DFT results

otherwise clean Ge(001) surface in its 2×1 reconstruction under +1.5% in-plane strain, reaction Cl* + H* → HCl(g) (recombinative desorption) at neighbouring atoms of two dimers in one row (Ge-Cl and Ge-H), 2.64 nm² slab cell
functional: HSE06-D3(BJ)//r2SCAN+rVV10
remark: not checked against measurements
energy change of reaction, final state = separated products: 1.73 eV
pre-desorption reaction energy (to adsorbed products): 1.35 eV
desorption energy of the gaseous product: 0.38 eV

cleavage of fluorine from surface-bound SiH3F, with SiH3 and F both staying adsorbed, on Mo3Si(110) terminated by silicon
functional: rev-vdW-DF2
remark: not checked against measurements
reaction energy for separately adsorbed reactants and products: 0.29 eV

formation of SiH3* and SiH2* from SiH3SiH2* on the Co/Si-terminated (100) facet of CoSi already carrying 12.8 Si adatoms per nm², simulation cell of 1.17 nm² in the surface plane
functional: rev-vdW-DF2
remark: not checked against measurements
reaction energy for separately adsorbed reactants and products: -0.21 eV

bond cleavage in MoO2(NH)Cl* yielding MoO2(NH)* and Cl* on the Mo/N-terminated (001) facet of β-phase Mo2N
functional: r2SCAN+rVV10//rev-vdW-DF2
remark: this method puts whole depositions too far uphill; the program warned about an electronic state
reaction energy for separately adsorbed reactants and products: 0.19 eV

Ti(NH2)Br* → Ti(NH)Br* + H* on N/Ti-terminated TiN(100)
functional: optB88-vdW//rev-vdW-DF2
remark: this method puts whole depositions too far uphill
reaction energy for separately adsorbed reactants and products: 0.58 eV

elementary step AlH(N(CH3)3)* → Al(N(CH3)3)* + H* over Co(0001)
functional: optB88-vdW//rev-vdW-DF2
remark: this method puts whole depositions too far uphill
reaction energy for separately adsorbed reactants and products: -0.17 eV

bare TiC(100), reaction H2 → H* + H*, 1.21 nm² cell
functional: r2SCAN+rVV10
remark: not checked against measurements
E(adsorbed products) − E(separated reactants), with the surface annealed: -1.02 eV

cleavage of chlorine from surface-bound SiClN(CH3)2, with SiN(CH3)2 and Cl both staying adsorbed, on NbSi2(10-12) terminated by silicon
functional: r2SCAN+rVV10//rev-vdW-DF2
remark: not checked against measurements
reaction energy for separately adsorbed reactants and products: -0.33 eV

the reaction Co(CH2CHCH2)(CO)2* → Co(CO)2* + CH2CHCH2* on Al/Co-terminated CoAl(110)
functional: rev-vdW-DF2
remark: this method puts whole depositions too far uphill
reaction energy for separately adsorbed reactants and products: -0.14 eV

(0001) surface of β-Si3N4 with 6.0 OH and 6.0 NH groups per square nanometre, reaction O-H* + HfCp2Cl2 → O-Hf(C5H5)Cl2* + CpH (HfCp2Cl2 = dichlorobis(cyclopentadienyl)hafnium), lateral cell area: 1.50 nm²
functional: optB88-vdW//r2SCAN+rVV10
remark: not checked against measurements; the slab has a lower form
energy of the adsorbed products relative to the separated reactants: -0.86 eV
reaction energy between isolated reactants and isolated products: -0.69 eV
desorption energy of the gaseous by-product: 0.17 eV

organosilicate glass (SiCOH) with CH2 as a quarter of its bridges (modelled as Si32C16O48H32), reaction Si-C + H2 → Si-H + H-C of one molecule with one Si-C bond, lowest found in a search over such bonds
functional: r2SCAN on r2SCAN+rVV10 geometries
remark: the same calculation in r2SCAN+rVV10 missed its lab check on reaction energies; the glass is a bond-switching model
energy change on reaction, starting from the free gas and the gas-free glass (negative when favoured): -0.08 eV

alpha-AlF3 (01-12), 5-fold coordinated site, ligand transfer F* + BBr3 → Br* + BFBr2, which hands Br to a top Al atom (originally bonded to 5 F), lateral cell area of 1.92 nm²
functional: r2SCAN+rVV10
remark: not checked against measurements; the ligand ends on another atom
ΔE (separated reactants → separated products): -0.31 eV
product desorption energy: 1.04 eV

the reaction Si3H8* → SiH3SiH2SiH2* + H* on Si-terminated C54-TiSi2(111) precovered with 10.3 Cl per nm², 1.36 nm² cell
functional: optB88-vdW//rev-vdW-DF2
remark: not checked against measurements; the surface itself rearranges; the layer rearranges into a lower form than its reference; an adsorbed state may be short-lived; it may split as it lands; the layer has a lower arrangement that the search missed; may include a further rebuilding of the surface
reaction energy for separately adsorbed reactants and products: 0.33 eV

the reaction AlCl* → Al* + Cl* on Al-terminated Al3Ta(110)
functional: RPBE//rev-vdW-DF2
remark: this method puts whole depositions too far uphill
reaction energy for separately adsorbed reactants and products: -0.26 eV

dissociation of adsorbed Al(CH3)2BrCl into adsorbed Al(CH3)2Br and an adsorbed Cl atom on Al-terminated γ-TiAl(110)
functional: r2SCAN+rVV10//rev-vdW-DF2
remark: this method puts whole depositions too far uphill; the slab's lower magnetic state isn't used
reaction energy for separately adsorbed reactants and products: -0.11 eV

CH2CH(CH2)OH(a) → CH2C(CH2)OH(a) + H(a) on the Ir(111) facet
functional: optB88-vdW//rev-vdW-DF2
remark: not checked against measurements
reaction energy for separately adsorbed reactants and products: -0.17 eV

WOI2(a) → WOI(a) + I(a) on the Si-terminated (112) face of the tetragonal polymorph of WSi2
functional: rev-vdW-DF2
remark: this method puts whole depositions too far uphill; the surface itself rearranges
reaction energy for separately adsorbed reactants and products: -0.59 eV

CH2CCH* → CH2C* + CH* on Al-terminated θ-CuAl2(001)
functional: rev-vdW-DF2
remark: not checked against measurements
reaction energy for separately adsorbed reactants and products: 0.12 eV

OH-terminated amorphous Ta2O5 (4.7 OH nm⁻²), reaction [C5H7O2]* + HfCl4 → Cl* + [C5H7O2]HfCl3* at a full inhibitor layer of acetylacetone (enol) (bound by Hacac + OH* → C5H7O2* + H2O; 3.1 per nm²), lateral cell area: 1.27 nm²
functional: rev-vdW-DF2//r2SCAN+rVV10
remark: not checked against measurements; in the adsorbed product the ligand only bridges to the surface; one patch of a glass that a learned potential made; the slab has a lower form
energy of the adsorbed products relative to the separated reactants: -0.92 eV

Ru(0001) with 4.0 Cl per nm² on its terrace, etch step *RuOCl2 + *Cl → RuOCl3(g) (the Ru is an adatom, and takes Cl from the terrace), 1.01 nm² cell
functional: RPBE//r2SCAN+rVV10
remark: not checked against measurements
energy change of the surface reaction up to the adsorbed products, without desorption: 0.66 eV
ΔEr to the lowest-energy adsorbed product found: 0.09 eV

α-cristobalite SiO2(101) with 4.9 single silanols per nm², etch step (*CH2)(*O)2SiF + H(g) → (*O)2SiF• + *CH3 (H• breaking the Si-C back bond, from the C side; CH2 in place of one of the site's O neighbours), 1.63 nm² cell
functional: r2SCAN+rVV10
remark: not checked against measurements; the product probably lies well above its usual form
E(product) − E(separated reactants): 0.03 eV

the reaction C2H5* → CH3* + CH2* on Si-terminated Mo5Si3(110)
functional: RPBE//rev-vdW-DF2
remark: not checked against measurements
reaction energy for separately adsorbed reactants and products: 0.18 eV

amorphous SiO2 with one OH group to six Si (modelled as Si36O75H6), reaction Si-OH + H2 → Si-H + H2O of one molecule with one Si-OH bond, mean over 3 typical bonds
functional: r2SCAN+rVV10
remark: this method missed its lab check on reaction energies; the glass is a bond-switching model
reaction energy ΔE (from the isolated molecule and bare glass, byproduct released as gas, negative if favorable): 1.22 eV

OSiO* → SiO* + O* on Al/Ir-terminated IrAl(110)
functional: rev-vdW-DF2
remark: not checked against measurements; a pose that displaces a surface atom is lower
reaction energy for separately adsorbed reactants and products: 0.85 eV

OOH(a) → O2(a) + H(a) on the Rh(111) facet
functional: r2SCAN+rVV10//rev-vdW-DF2
remark: not checked against measurements; a bond is so stretched that an adsorbate may be little more than its pieces; the slab's lower magnetic state isn't used
reaction energy for separately adsorbed reactants and products: -0.60 eV

the reaction SiI3CH3* → SiI2CH3* + I* on Si-terminated ZrSi2(021) (axes c < a < b)
functional: RPBE//rev-vdW-DF2
remark: not checked against measurements
reaction energy for separately adsorbed reactants and products: -1.61 eV

m-ZrO2(-111) hydroxylated with 4.5 bridging OH nm⁻², reaction MoCl5 → MoCl4* + Cl* at a full inhibitor layer of (dimethylamino)trimethylsilane (bound by SiMe3(NMe2) + H* → SiC3H9* + C2H7N; 3.0 per nm²), less one molecule per cell,, lateral cell area: 1.33 nm²
functional: r2SCAN+rVV10
remark: not checked against measurements; other bonds change too
energy of the adsorbed products relative to the separated reactants: -1.89 eV

bare Mo(110) surface, reaction HfCl4 → HfCl3* + Cl* at a full inhibitor layer of pyridine (bound by pyridine → C5H4N* + ½ H2; 4.6 per nm²), lateral cell area: 1.54 nm²
functional: r2SCAN+rVV10
remark: not checked against measurements; other bonds change too
energy of the adsorbed products relative to the separated reactants: -0.74 eV

the reaction TaI4* → TaI3* + I* on Si-terminated TaSi2(10-12)
functional: rev-vdW-DF2
remark: this method puts whole depositions too far uphill; the surface itself rearranges
reaction energy for separately adsorbed reactants and products: -0.52 eV

AlH3I(a) → AlH3(a) + I(a) on the Cu(111) facet
functional: r2SCAN+rVV10//rev-vdW-DF2
remark: this method puts whole depositions too far uphill; a bond is so stretched that an adsorbate may be little more than its pieces
reaction energy for separately adsorbed reactants and products: -0.18 eV

the reaction cyclo[CH(SiCl)CHCHCHCH]* → (Cp)* + SiCl* on Si-terminated TiSi(210) (axes b < c < a)
functional: rev-vdW-DF2
remark: not checked against measurements
reaction energy for separately adsorbed reactants and products: -0.24 eV

borophosphosilicate glass with three B and two P to 14 Si (modelled as Si28B6P4O75), reaction P-O + H2O → P-OH + H-O of one molecule with one P-O bond, at one 1.58 Å bond picked for a low transition state, with the attacked P bonded to 4 O, and the leaving O to 1 P and 1 Si at an angle of 131° to the bond
functional: PBE0-D3(BJ) on r2SCAN+rVV10 geometries
remark: the same calculation in r2SCAN+rVV10 missed its lab check on reaction energies; the glass is a bond-switching model
energy change on reaction, starting from the free gas and the gas-free glass (negative when favoured): -0.58 eV